We ran GGA-PBEsol on the point defect V_{Mo}[0] (next to 1 S, 2 Se and 3 Te) in a sheet of Mo₂SSeTe₂ (36-atom host supercell) (remark: doubtful) and found that its work function is 4.81 eV.